Ag3Sn (Pmmn), D0a structure, axes b < c < a, in tension along [001], other stresses relaxed / r2SCAN meta-GGA / transverse strain ε_[100] under an applied tensile strain of 13.8% -3.1 % / transverse strain ε_[100] under an applied tensile strain of 15% -3.3 %
hydroxylated α-cristobalite SiO<sub>2</sub>(101) (single silanols, 4.9 OH/nm²), band of the O-H stretch of hydrogen-bonded OH bonded to Si (one mode per cell) at the reacting site before the step O-MoCl4* + SiH4 → O-MoHCl3* + SiH3Cl (earlier: MoCl5 binds at O-H and loses Cl as HCl), 1.6 nm² surface cell / rev-vdW-DF2 (remark: such values missed their lab check in r2SCAN+rVV10) / ω<sub>harm</sub> 3485 cm⁻¹
amorphous In-Zn oxide (In:Zn = 1:3), In atom (bonded to 5 O; to 6 O without the defect; 2.70 Å from the defect) at an O vacancy holding one H (charge -1; as H on metal; the missing O was bonded to 3 In and 1 Zn; nearest metals In at 1.6 Å, In at 2.0 Å, Zn at 2.3 Å, In at 2.7 Å and In at 3.6 Å) / r2SCAN meta-GGA (remark: such values missed their lab check, which had only other elements; a learned potential made the glass; it may ionize in a larger cell; metals trap two of the electrons, and in HSE06 such forms are almost never as stable as charge +1) / ¹¹⁵In NQCC (C_Q) -245 MHz / η (EFG) 0.66
the reactant complex of the gas-phase reaction MoH2Cp2 + SiH(OSiH3)3 → MoH(Si(OSiH3)3)Cp2 + H2, singlet; second reactant: a molecular model of a hydride; surface modeled: silica / ωB97X-D3(BJ) / entropy with respect to the infinitely separated reactants (298 K, 1 bar) -170.5 J/(mol K) / net Hirshfeld charge on the first reactant moiety 0.08 e
SeZn, Al on the Zn site adjacent to Li on the Zn site, charge 0, Cs symmetry, local vibrational mode: the 4th highest of 6, shared by the defect's Al and Li / r2SCAN meta-GGA / kinetic energy distribution (KED) fraction for the Li atom in the defect 0.67 / kinetic energy distribution (KED) fraction for the Al atom in the defect 0.21 / kinetic energy distribution (KED) fraction for one selenium atom 2.37 Å from the defect's aluminum 0.09 / displacement angle θ relative to ⟨111⟩ (defect Li) 1 °
bare Ta(110), surface Ta atom (bonded to H and 10 Ta, and to C and Al of the adsorbate; level with the adsorbate-free surface's top heavy atom) beside reacted AlMe2(OiPr) (split into C5H12AlO (on Ta) and H (on Ta)), coverage 0.81 per nm² / RPBE ΔSCF on r²SCAN+rVV10 geometries (remark: its lab check passed, but had no case like this; other products may be lower) / Ta 4f7/2 core-level binding energy relative to E<sub>F</sub> (calibrated against one experimental peak) 21.86 eV / Ta 4f7/2 chemical shift referenced to the substrate's own Ta 4f7/2 line 0.30 eV
orthorhombic antipolar Hf<sub>0.25</sub>Zr<sub>0.75</sub>O<sub>2</sub> (space group No. 61, Pbca) containing aluminum on 6.25% of its cation sites and charge-balancing oxygen vacancies on 1.56% of its O sites, stress-free, Zr<sub>23</sub>Hf<sub>7</sub>Al<sub>2</sub>O<sub>63</sub> SQS supercell, one configuration / r2SCAN meta-GGA (remark: not checked against measurements) / energy referenced to the polar Pca21 structure 9.4 meV per formula unit
CO/NiAl(100) (Al-terminated) / r²SCAN+rVV10//rev-vdW-DF2 (remark: the same calculation in rev-vdW-DF2 missed its lab check on binding energies) / ΔG<sub>ads</sub> (harmonic approximation, 200 °C, 10 Pa) -0.80 eV / ΔG<sub>ads</sub> (harmonic approximation, 300 °C, 10 Pa) -0.55 eV / ΔG<sub>ads</sub> (harmonic approximation, 400 °C, 10 Pa) -0.29 eV
the reaction Ir(C2H4)* → Ir* + C2H4* on Ir(100) / r²SCAN+rVV10//rev-vdW-DF2 (remark: this method puts whole depositions too far uphill) / reaction energy with each species adsorbed separately 0.28 eV
ordered Hf<sub>0.5</sub>Zr<sub>0.5</sub>O<sub>2</sub> (Pc), Al on the Zr site, net spin moment: 1 μB for charge 0, 0 μB for charge -1 / HISS (remark: the same atoms are lower as another defect; the host also self-traps holes; such barriers missed their lab check, and real ones can be far lower) / classical activation energy for hole capture at charge -1, from the CC diagram 0.00 eV / nonradiative hole capture barrier in the Marcus approximation, charge state -1 before capture 0.00 eV
second intermediate species in Si–N bond rupture via NH<sub>3</sub> attack on Si(NH<sub>2</sub>)<sub>3</sub>-NH<sub>2</sub> (a molecular model of silicon nitride) in water, 3 further explicit waters, etchant at 1 mol/L, associative path; at this point: adduct / ωB97M-V/SMD//B3LYP-D4 / Wiberg bond index of the Si–N bond to the leaving group 0.47 / IAO charge on the central Si atom 1.68 e / q<sub>IAO</sub>(leaving N) -0.78 e
dimerized silicon (100)-(2×1) with one Si–H bond per dimer atom, reaction Si-H* + Ge2H6 → Si-GeH3* + GeH4 (ligand exchange on a hydrogen-ended surface; GeH3 = germyl), cell area 1.18 nm² / transition-state theory on HSE06-D3(BJ)//r²SCAN+rVV10 with a ωB97M-V cluster correction (remark: not checked against measurements) / log_10 r for barrier crossing from the gas phase (r in s⁻¹ per unoccupied site, p = 1 Torr, T = 100 °C) -28.2 / log_10 r for barrier crossing from the gas phase (r in s⁻¹ per unoccupied site, p = 1 Torr, T = 200 °C) -21.8 / log_10 r for barrier crossing from the gas phase (r in s⁻¹ per unoccupied site, p = 1 Torr, T = 300 °C) -17.7 / log_10 r for barrier crossing from the gas phase (r in s⁻¹ per unoccupied site, p = 1 Torr, T = 400 °C) -14.7 / log10 of the first-order rate constant in s⁻¹ for barrier crossing from the adsorbed state at 100 °C -23.2 / log10 of the first-order rate constant in s⁻¹ for barrier crossing from the adsorbed state at 200 °C -15.5
NV (P-6m2), vacancy-mediated migration of Ag, on the V sublattice, in a pair with one V vacancy / r2SCAN meta-GGA (remark: not checked against measurements; a structure wasn't relaxed in its final electronic state; activation energies built on it missed their lab check) / E<sub>m</sub> in the (001) plane 2.59 eV / upper bound on the migration barrier for three-dimensional diffusion 2.85 eV / peak energy of the highest impurity–vacancy exchange step, measured from the most strongly bound impurity–vacancy pair 1.63 eV
β-Si<sub>3</sub>N<sub>4</sub>(0001) with NH<sub>2</sub> and NH coverages of 6.0 and 6.0 nm⁻², band of the Si-N stretch of NH2 bonded to Si (mixed with the motion of the slab's own bonds; 4 modes per cell) at the reacting site before the step N-H* + SiMe3(NMe2) → N-SiMe2(NMe2)* + CH4, 1.5 nm² surface cell / DFT (PBEsol) (remark: such values missed their lab check in r2SCAN+rVV10) / intensity-weighted centroid of the harmonic frequencies 827 cm⁻¹
bare h-La<sub>2</sub>O<sub>3</sub>(0001), C atom (bonded to H, O and 2 C) of intact adsorbed iPrOH, coverage = 0.83/nm2 / r²SCAN ΔSCF on r²SCAN+rVV10 geometries (remark: its lab check passed, but had no case like this; a little less sure, as it converged slowly) / E<sub>B</sub>(C 1s) (adsorbate-free surface E<sub>vac</sub> = 0, calibrated to one experimental line) 291.11 eV
amorphous indium-zinc oxide (2:1 In:Zn), O atom (bonded to 2 In and 2 Zn; 2.72 Å from the defect) at an O vacancy (charge +2; the missing O was bonded to 3 In; nearest metals In at 2.4 Å, In at 2.5 Å, Zn at 2.8 Å, In at 3.2 Å and In at 3.4 Å) / r2SCAN meta-GGA (remark: not checked against measurements; a learned potential made the glass; without the cell's charged background, about 0.2 eV higher per unit of positive charge; with the core hole its sign may differ) / initial-state O 1s core-level binding energy shift relative to the O average in the defect-free film 0.31 eV / initial-state ΔBE(O 1s) vs. the same atom without the defect 0.36 eV
MgO(100) with each replaced O exchanged for 2 F, 5.7 per nm², starting from the bare surface, recoil ejection of F from the surface, single trajectory, topmost F bonded to 3 Mg atoms of the slab and given 10.26 eV of kinetic energy along the outward normal, 1.41 nm² supercell, T = 0 K / r²SCAN molecular dynamics (remark: the fragment may still share charge with the slab where its flight was stopped) / outward z-displacement of F at time 5.31 fs 0.54 Å / outward z-displacement of F at time 10.78 fs 1.08 Å / outward z-displacement of F at time 15.6 fs 1.52 Å / outward z-displacement of F at time 21.82 fs 2.05 Å / outward z-displacement of F at time 28.63 fs 2.58 Å / outward z-displacement of F at time 34.81 fs 3.01 Å
amorphous indium-gallium oxide (1:1 In:Ga), In atom (bonded to 5 O at 2.06 to 2.23 Å), melt-quench model no. 6, without defects / LAK on r²SCAN geometries (remark: such values missed their lab check, which had only other elements; a learned potential made the glass) / ¹¹⁵In NQCC (C_Q) 347 MHz
Pd adatom on clean anatase-TiO<sub>2</sub>(101), single-adatom limit / transition-state theory on PBEsol with r²SCAN+rVV10's prefactor (remark: the same calculation in r2SCAN+rVV10 missed its lab check on barriers) / Γ<sub>hop</sub> per path in the easiest direction at 25 °C 770 s⁻¹ / Γ<sub>hop</sub> per path in the easiest direction at 100 °C 79000 s⁻¹ / Γ<sub>hop</sub> per path in the easiest direction at 250 °C 1.6e+07 s⁻¹ / Γ<sub>hop</sub> per path in the easiest direction at 400 °C 2.9e+08 s⁻¹
Ga adatom on a free-standing 1H-WS<sub>2</sub> monolayer with a nearest-neighbour S divacancy in the top layer / RPBE on r²SCAN+rVV10 geometries (remark: the same calculation in r2SCAN+rVV10 missed its lab check) / binding energy at the most stable site, relative to the free atom (positive = bound) 1.61 eV / relative energy of the permeation transition state (reference: isolated atom) 2.78 eV / energy at the most stable site relative to an adatom on the pristine sheet -1.31 eV / energy change from an adatom on the pristine sheet to the transition state for crossing the sheet 3.08 eV
the reaction H2O2* → 2 OH* on Co(0001) / RPBE//rev-vdW-DF2 (remark: not checked against measurements) / reaction energy with each species adsorbed separately -3.54 eV
the gas-phase dissociative electron attachment e⁻ + Sb(SiMe3)Cl2 → Sb(SiMe3)Cl⁻ + Cl / PBE0-D3(BJ)//ωB97X-D3(BJ) (remark: not checked against measurements) / thermodynamic threshold energy at 0 K 1.66 eV
gaseous RuH(iPr-amd)(CO)2, name: dicarbonyl(N,N'-diisopropylacetamidinato)hydridoruthenium / ωB97M-V without VV10//ωB97X-D3(BJ) (remark: not checked against measurements) / isotropic static electronic polarizability 26.9 Å^3
Co monomer on a monolayer of Zn strained pseudomorphically to Cu(100) / RPBE (remark: not checked against measurements; a lower site may have been missed; the adatom is metastable, as it's lower once it enters or rearranges the surface; the adatom is partly embedded, or the surface buckles under it; the added element's arrangement is assumed) / lowest hopping diffusion barrier 0.436 eV / exchange-mechanism migration barrier of the adatom at the surface 0.396 eV
N<sub>2</sub>OSi<sub>2</sub> (Cmc2<sub>1</sub>), Co on the Si site, net spin moment: 4 μB for charge -1, 3 μB for charge -2 / HSE06 hybrid DFT / mass-weighted atomic displacement between the relaxed -1 and -2 charge states 1.27 amu^½ Å / largest single-atom relaxation between charge states -1 and -2 0.17 Å
indium interstitial close to the amorphous HfO<sub>2</sub>/amorphous In<sub>3</sub>GaZn<sub>2</sub>O<sub>8</sub> interface, 5.3 Å into the amorphous HfO2 from interface 1, bonded to 6 O at charge +3, bonded to 1 Hf + 4 O at charge +1 / TASK (remark: one site in one model; one charge is only metastable; includes a wider rearrangement of the stack; the defect moves or rebonds away from this site; not converged with the cell's size; its depth differs with its charge; the same calculation in HSE06 missed its lab check) / thermodynamic transition level ε(+3/+2) relative to the valence band maximum of amorphous In<sub>3</sub>GaZn<sub>2</sub>O<sub>8</sub> 2.28 eV
InP, O on the P site adjacent to a H interstitial defect, charge +1, spin 1/2, about C3v symmetry, nucleus: In with 1 H at 2.42 Å and 3 P at 2.54 Å, 2.42 Å from the atom with the most spin / r²SCAN on HSE06 geometries (remark: this charge is never the stable one) / spin density integrated over the atom's Voronoi cell 0.227 electrons
a single Ni adatom on Ag(111) under 1.5% of biaxial compression / r²SCAN+rVV10 / shortest adatom–Ag bond length at the saddle point of the hop with the lowest activation energy 2.48 Å / adatom z coordinate at the saddle point of the easiest hop, with the clean surface's topmost atom at z = 0 1.86 Å / net atomic charge from Bader analysis at the saddle of the easiest hop 0.13 e / absolute Hirshfeld spin moment of the adatom at the saddle point of the easiest hop 1.10 Bohr magnetons
entrance-channel complex of the gas-phase SiH<sub>2</sub>ClCH<sub>3</sub> + Al(CH<sub>3</sub>)<sub>3</sub> → SiH<sub>2</sub>(CH<sub>3</sub>)<sub>2</sub> + Al(CH<sub>3</sub>)<sub>2</sub>Cl exchange reaction, calculated as a singlet / PBE0-D3(BJ)//ωB97X-D3(BJ) (remark: not checked against measurements) / enthalpy relative to the separated reactants at 298 K -30.6 kJ mol⁻¹
Na<sub>2</sub>Si<sub>2</sub>O<sub>5</sub> (amorphous), one H2O molecule / PBE0-D3(BJ) on r²SCAN+rVV10 geometries (remark: not checked against measurements; a learned potential made the glass; for the intact gas, which may also react with the glass) / insertion energy at the most favorable site (from the gas phase, negative when bound, median across 5 cells) -1.25 eV
bare Ti(0001), ordered monolayer of the carboxylic acid C9H18O2 (R-COOH → RCOO* + ½ H2, R = octyl), 4.49 molecules per nm², 1 per cell / rev-vdW-DF2 (remark: r2SCAN+rVV10's magnetism here may be an artefact; a carboxylate has bent over, and binds through its carbon too; without spin, though the layer may be magnetic) / n(gauche) for the tail bonds 0 per cell / average number of bonds anchoring the adsorbate to the surface 9 per molecule / bond length ⟨r(O_mol–Ti_surf)⟩ 2.13 Å / bond length ⟨r(C_mol–Ti_surf)⟩ 2.39 Å
one Cr atom on free-standing pristine monolayer MoS<sub>2</sub> in the 1H phase, under 6% biaxial tension, at its adsorption site / r²SCAN+rVV10 (remark: the spin state depends on the k-mesh) / m<sub>Hirshfeld</sub>(Cr) 4.20 Bohr magnetons / N↑ − N↓ 6 Bohr magnetons